First-principles data

crystal, symmetry, case, method, result
ZrNbGa2Sb2, P4mm, -, HSE06, mean density of states in a window of roughly ±0.2 eV centred on E_F 0.463 states/eV per atom; modulus of rigidity (Hill average) 61.67 GPa; modulus of elasticity (Hill average) 155.8 GPa; C11 154.6 GPa; C12 84.06 GPa; C13 83.11 GPa
LaInSe2, R-3m, -, PET-OMat-S (machine-learned potential), lowest zone-center optical phonon frequency (negative if imaginary) 42.44 cm-1
In4PAsSb2, Cm, -, HSE06, mean density of states in a window of roughly ±0.4 eV centred on E_F 0.039 states/eV per atom
LaSn2Sb, P4/mmm, -, r2SCAN+SOC, E_f -0.60 eV atom⁻¹
Mo3W, Pm-3n, -, r2SCAN+SOC, mean density of states in a window of roughly ±0.2 eV centred on E_F 0.472 states/eV per atom
Mg2ZnN2, I4/mmm, -1% uniaxial strain along [100], vdW-DF-C09, calculated VBM–CBM gap 0.26 eV
TiZnAl, Immm, -, HSE06, calculated VBM–CBM gap 0.00 eV
Hf2Ti3Mn, R-3m, -, SCAN, E_f 0.00 eV atom⁻¹